| formula | case | method | remark | equilibrium defect charge state for EF at the orthorhombic HfO2 VBM [e] | stable charge state with the Fermi level at the CBM of orthorhombic HfO2 [e] |
|---|---|---|---|---|---|
| O-vacancy defect near the HfO2(100) (orthorhombic)/SiO2 (amorphous) interface | at a depth of 4.4 Å in amorphous SiO2 from interface 1, 2-fold coordinated by Si | TASK | one site in one model; shallow levels aren't counted | 2 | 0.00 |